r2SCAN+rVV10 predicts that In-for-Al substitution at the (213̄0) 180° domain wall of wurtzite-structure AlN (an IDB* with a kink every 2½ cells, whose step moves those kinks, charge 0, one defect per 123 Å² of wall) has a shortest indium bond at the most stable domain-wall position of 2.09 Å, an In Bader charge at the energetically favoured wall site of 1.56 e, a shortest In bond length in the preferred domain of 2.09 Å and a Bader atomic charge of In in the domain where it is most stable of 1.56 e.